First-principles data

crystal & space group & case & method & remark & result \\
\hline
B1 Cr2 & - & (010)-oriented film, about 7 Å thick, with Mo for the outermost Cr & MS0 & doubtful & density of states within about 0.2 eV of the Fermi level 0.619 states/eV per atom; spin polarisation near the Fermi level 19.28 %; largest spin moment on one atom 1.903 μB \\
Pt3 Ti2 Zn2(0001) slab & R3̄m, #166 & 19.9 Å film & LDA & doubtful: it includes the strain energy of another functional's geometry & surface energy 1.10 J/m2 \\
Fe3 Mn2(1 0 0) slab & C2/m, #12 & 5.7 Å film & LDA & - & calculated band gap 0.00 eV \\
CaMgGa2Al & I-4m2 & (100) surface, 4.2 Å film & HSE06 & - & calculated band gap 0.00 eV \\